Calculated properties

We ran DFT (PBE) on NiRhF6 (R-3) and found that its crystal density is 4.56 g/cm3, its energy relative to competing phases is -46 meV per atom, its cohesive energy of the solid is 3.78 eV per atom and its DOS at the Fermi level is 0.60 per eV per atom. When hexagonal PtPdK2Cs2 (P-6m2) is calculated with r2SCAN meta-GGA, the crystal density is 5.05 g/cm3, the energy relative to competing phases is 118 meV per atom and the cohesive energy of the solid is 2.12 eV per atom. We ran r2SCAN meta-GGA on orthorhombic barium metasilicate and found that its bulk modulus K is 61 GPa. When hexagonal Pt3FeZr5 (P63/mcm) is calculated with r2SCAN meta-GGA, the net spin moment is 0.00 μB/atom. We ran r²SCAN with independent particles and G0W0's gap on orthorhombic ScMgLuSe4 (Imma) (gap: G0W0, wavelength: 450, thickness: 500) and found that its difference in optical absorption threshold between polarizations is 0.22 eV, its abs. coeff. (450 nm) is 0.00 per μm, its photovoltaic efficiency limit for an absorber thickness of 500 nm is 1.9 %, its ion-clamped dielectric constant within the independent-particle approximation (IPA) is 5.50 and its Abbe number V_d is 14.6. We ran r2SCAN meta-GGA on Ni2O(PO4) (I41/amd) and found that its crystal density is 4.61 g/cm3, its energy relative to competing phases is -16 meV per atom, its cohesive energy of the solid is 5.07 eV per atom and its DOS at the Fermi level is 0.09 per eV per atom. When hexagonal BiGd2 (P63/mmc) is calculated with DFT (PBE), the maximum local magnetic moment is 7.43 Bohr magnetons, the magnetization is 2.00 T, the magnitude of the spin polarization at the Fermi level is 61 % and the energy gain of the FM state over the most stable alternative spin configuration is 15 meV per magnetic atom. We ran r²SCAN+U on triclinic CoKRb2F6 (P-1) (remark: the magnetic order is undecided) and found that its net spin moment is 0.00 μB/atom.